Computed values

| formula | space group | system | theory | remark | result |
|---|---|---|---|---|---|
| rock-salt LuSe | Fm3̄m | - | BLYP | - | D(EF) 0.453 states/eV per atom; average Fermi velocity 9.164 10⁵ m/s |
| ReMoO6 | - | sheet, on the lattice of WMoO6 | DFT (PBE) | - | D(EF) 0.207 states/eV per atom |
| PdPtGeSi | Pm | at 5 GPa | r2SCAN meta-GGA | - | D(EF) 0.235 states/eV per atom |
| VN | P4/nmm | at 4 GPa | vdW-DF-cx | - | D(EF) 0.751 states/eV per atom; average Fermi velocity 4.602 10⁵ m/s |
| ordered Sn₀.₅Ge₀.₅ | P6₃/mmc | at 4.5 GPa | DFT (PBE) | doubtful | D(EF) 0.527 states/eV per atom |
| Fe₃Cu₃Sn₂ | P6̄m2 | - | PW91 | - | D(EF) 0.439 states/eV per atom; spin polarisation near the Fermi level -11.14 %; largest local magnetic moment (spin contribution) 2.339 μ_B |
| La2ScFeO6 | P4/mmm | at 5 GPa | DFT (PBEsol) | - | D(EF) 0.362 states/eV per atom; spin polarisation near the Fermi level -79.65 % |
| PdNi₃Ge₄ | Pm | at 10 GPa | r2SCAN meta-GGA | - | D(EF) 0.234 states/eV per atom |
| InGaNAs | P3m1 | +3.6% uniaxial strain along [1-100], other dimensions held | revTPSS | - | D(EF) 0.349 states/eV per atom |
| IrSe₂ | P3̄m1 | +2.4% biaxial strain in the (0001) plane | rev-vdW-DF2 | - | D(EF) 0.673 states/eV per atom; average Fermi velocity 3.811 10⁵ m/s; E_strained − E_unstrained 13.88 meV/atom; ⟨σ∥⟩ (tension positive) 4.393 GPa |
| ordered Si₀.₅Sn₀.₅ | Fm3̄m | - | r2SCAN meta-GGA | - | D(EF) 0.512 states/eV per atom; average Fermi velocity 12.90 10⁵ m/s |
| Fe₂Co₃Ni₃ | Pmmm | - | optB86b-vdW | - | D(EF) 0.888 states/eV per atom; spin polarisation near the Fermi level -57.68 %; largest local magnetic moment (spin contribution) 2.675 μ_B |